amorphous SiO2 with 4.1 OH per nm², etch step (*O)3SiF + HCl(g) + H2O(g) → (*O)2SiClF + *OH + H2O(g) (HCl breaking the Si-O back bond, with H2O as the proton's relay), at the Si that starts bonded to F at 1.58, O at 1.60, O at 1.61 and O at 1.63 Å, whose 1.63 Å bond breaks, 1.45 nm² cell | RPBE//r²SCAN+rVV10 (remark: r2SCAN+rVV10 missed its lab check on barriers; a lower path may exist; one patch of a glass that a learned potential made; one site of one small amorphous model; the reference surface relaxed to a lower form; the surface is metastable, as it has a lower form) | activation energy from the adsorbed state 1.21 eV | saddle-point energy relative to the separated-reactant asymptote 1.07 eV
wurtzite AlN, B_{Al}–C_{N} complex, charge 0, spin 1/2, about C1 symmetry, nucleus: Al with 3 N at 1.87 to 1.90 Å and 1 C at 2.00 Å, 2.0 Å from the atom with the most spin | DD-PBE0 on HSE06 geometries | aluminum-27 nuclear quadrupole coupling eQV_zz/h 4.13 MHz | net unpaired spin inside the atomic Voronoi polyhedron 0.011 electrons
N₂O* → N₂* + O* on Ru(0001) with 3.1 Me-amd per nm², 1.59 nm² cell, Me-amd: N,N'-dimethylacetamidinate | r²SCAN+rVV10//rev-vdW-DF2 (remark: the same calculation in rev-vdW-DF2 missed its lab check on clean surfaces' barriers; the saddle has no imaginary mode on a rigid slab; the saddle is mainly another motion than the bond's breaking) | activation barrier relative to the adsorbed reactant 0.25 eV | reverse barrier referenced to the products adsorbed separately 3.23 eV | apparent activation barrier, referenced to the gas-phase reactant -1.24 eV
cleavage of the Ti–O bond of the titanium silicate cluster model Ti(OH)₃-OSi(OH)₃ by HF₂⁻ in water, pathway with the entering group first bound to the metal, at 1 M etchant with 3 more explicit waters | r²SCAN-D4/SMD//B3LYP-D4 (remark: this method missed its lab check; the metal has fewer neighbors than in many solids, so may react far more easily than its film; the metal may hold too few waters; ωB97M-V's barriers on metals are below measured ones; forms with a further bridge, which can be much lower, were left out) | free energy of activation ΔG_act (25 °C, max. rise from reactants or any prior minimum) 32.7 kJ/mol | log10 of the Eyring rate constant per bond (s⁻¹) at 25 °C and 1 M etchant 7.1
the reaction MoBr4(g) + 3/2 H2(g) → Mo(s) + 1/2 Br2(g) + 3 HBr(g) | rev-vdW-DF2 (remark: this method missed its lab check, putting depositions too far uphill) | electronic reaction energy ΔEr 1.26 eV | Gibbs reaction energy at 200 °C, all gases at 1 bar each 0.66 eV | Gibbs reaction energy at 300 °C, all gases at 1 bar each 0.54 eV | Gibbs reaction energy at 400 °C, all gases at 1 bar each 0.42 eV
amorphous As2Se3, one H2O molecule, at one cell's lowest site, centred 3.02 Å from the nearest atom of the undisturbed glass, closest contact H to Se 2.50 Å | rev-vdW-DF2 on r²SCAN+rVV10 geometries (remark: not checked against measurements; a learned potential made the glass) | dissolution energy (referenced to the free gas, negative if favorable) -0.56 eV
amorphous Ga-Zn-O with Ga:Zn = 1:2, Ga atom (bonded to 5 O at 1.83 to 2.24 Å), pristine, quenched model 4 | r2SCAN (remark: such values missed their lab check; a learned potential made the glass) | nuclear quadrupole coupling constant C_Q of ⁷¹Ga 22.0 MHz | ηQ 0.57
gas-phase abstraction Al(CH3CH(CH3)O)(CH3)2 + Cl → Al(CH3CH(CH3)O)(CH2)(CH3) + HCl | ωB97X-D3(BJ) | ΔS_rxn at 298 K and 1 bar 18.5 J/(mol K) | ZPE contribution to the enthalpy of reaction -15.2 kJ/mol
the gas-phase reaction WCl5 + SiH3OH → W(OSiH3)Cl4 + HCl, second reactant: a molecular model of a lone silanol, in its smallest model; surface modeled: silica | transition-state theory with Eckart tunneling on PW6B95-D3(BJ)//ωB97X-D3(BJ) (remark: not checked against measurements; strong spin-orbit coupling is left out) | log10(k∞/cm³ molecule⁻¹ s⁻¹) at 100 °C -14.7 | log10(k∞/cm³ molecule⁻¹ s⁻¹) at 200 °C -14.7 | log10(k∞/cm³ molecule⁻¹ s⁻¹) at 300 °C -14.6 | log10(k∞/cm³ molecule⁻¹ s⁻¹) at 400 °C -14.5
bare Rh(111), C atom (bonded to 3 H, and to 3 Rh of the surface) of intact adsorbed CH3, coverage 1.01 per nm² | r²SCAN+rVV10 | bond length d(C-H) 1.12 Å | shortest C–Rh bond length to the surface 2.23 Å | distance from C to the farthest surface Rh atom bonded to it 2.25 Å | height above the topmost non-hydrogen atom of the adsorbate-free surface 1.7 Å
(Al, H)-codoped ZrO₂ in the antipolar Pbca structure (6.25% cation and 3.12% anion substitution, respectively), σ = 0, single SQS configuration, Zr₃₀Al₂O₆₂H₂ | r²SCAN+rVV10 | effective coordination number of aluminum 5.8 | mean bond length around Al 1.971 Å | effective coordination number of zirconium 6.8 | mean bond length around Zr 2.141 Å | effective coordination number of hydrogen 3.0 | mean bond length around H 2.095 Å
aqueous hydrolysis of the Si-O bond of SiF₃-OPO(OH)₂ (a cluster model of phosphosilicate glass) assisted by H₃PO₄, associative pathway, 3 additional explicit waters, etchant concentration 1 mol/L | ωB97M-V/SMD//B3LYP-D4 (remark: this method missed its lab check) | gas-phase electronic contribution to the activation free energy at 25 °C 30.9 kJ/mol | implicit solvation term in ΔG‡ (25 °C) 8.8 kJ/mol | ZPE part of the Gibbs barrier (25 °C) 2.3 kJ/mol | thermal enthalpy contribution to the Gibbs free energy of activation at 25 °C -3.4 kJ/mol | entropic barrier −TΔS‡ at 25 °C 5.1 kJ/mol
amorphous Ga-Zn oxide (Ga:Zn = 5:1), O atom (bonded to 2 Ga and 1 Zn; 2.96 Å from the defect) at an O vacancy (charge 0; the missing O was bonded to 3 Ga; nearest metals Ga at 1.6 Å, Ga at 1.6 Å, Ga at 2.9 Å, Zn at 3.7 Å and Ga at 3.7 Å) | HSE06 on r²SCAN geometries (remark: such values missed their lab check; a learned potential made the glass) | C_Q(¹⁷O) 5.19 MHz
TiN(001)/m-HfO₂(010)/TiN(001) (+3.7 O/nm²), Ti atom (bonded to 2 N at 1.86 Å and 2 O at 1.87 Å; 1.8 Å from the defect's centre; 0.9 Å outside the electrode's outer plane) at a Ti vacancy (in the electrode's outer plane) in a stack | r²SCAN ΔSCF (remark: atoms' shifts narrowly missed their lab check; one small model of the interface; includes a wider rearrangement of the stack; atoms move off their sites) | Ti 2p binding energy shift with respect to the same atom without the defect 0.24 eV
θ-Al₂O₃ (space group No. 12), F_{O}–Mg_{Al} complex, lowest-energy configuration for each charge state | r2SCAN (remark: its two charges lie on unlike sites or axes; one charge would lose its carrier to a band; not checked against measurements) | E(0/2-) - E_VBM 5.64 eV | rate of change with pressure of ET − EV for the (0/-2) level 15 meV/GPa | pressure coefficient of the depth of the (0/-2) charge transition level below the conduction band edge 30 meV/GPa
an O vacancy holding one H in amorphous In-Al oxide (In:Al = 2:1) | HSE06 (relaxed in HSE06) (remark: a learned potential made the glass; not checked against measurements; in r2SCAN it would probably ionise first at some sites) | standard deviation of the minimum single-jump activation energy across sites (H hopping among metals, charge +1) 0.38 eV